Calculated properties

Q: What does r²SCAN give for a neutral Ga antisite on the Rh site in rhombohedral Ga₂RhSc₄Zn (space group R-3m, #166) (32-atom simulation cell)?
A: The density of states within about 0.4 eV of the Fermi energy is 0.485 states/eV per atom.

Q: What does PBEsol give for a neutral vacancy on the As sublattice (next to 4 In) in tetragonal As₃Ga₂In₄P₃ (space group P-4m2, #115) (pure-element reservoirs, 24-atom supercell)?
A: The formation enthalpy is 2.28 eV.

Q: What does MACE-MPA-0 (machine-learned potential) give for a (110) slab of orthorhombic Cu₂GeHgS₂Te₂ (space group Fmm2, #42) (slab thickness = 8.7 Å) (remark: doubtful: the cells may differ in a second way, such as a distortion that only some of them made, so their differences needn't come from the stated change)?
A: The surface energy γ is 0.33 J m-2.

Task: estimate the PBEsol result for neutral B at an interstitial site in tetragonal Au₃PdZr₂ (space group P4mm, #99) (24-atom simulation cell).
Answer: density of states within about 0.4 eV of the Fermi energy 0.438 states/eV per atom

Q: What does vdW-DF3-opt2 give for Ni4CuSe8 (space group F-43m)?
A: The density of states within about 0.4 eV of the Fermi energy is 0.616 states/eV per atom.

Q: What does r²SCAN give for Br replacing Cl (6-fold site) in Suzuki-type Cl₈FeLi₆ (doped with 6.25% bromine)?
A: The spin polarization ratio near the Fermi energy is -100 %, the total spin moment per cell is 8 Bohr magnetons and the maximum site-projected spin moment is 3.602 Bohr magnetons.

Q: What does HISS give for a neutral native Zr interstitial in tetragonal CuHfZr₂ (space group P4/mmm, #123) (32-atom simulation cell)?
A: The density of states within about 0.4 eV of the Fermi energy is 0.722 states/eV per atom.

Q: What does r²SCAN give for a (11-20) slab of rhombohedral N₄Ti₂VZr (space group R-3m, #166) (slab thickness = 6.0 Å)?
A: The density of states within about 0.2 eV of the Fermi energy is 0.546 states/eV per atom.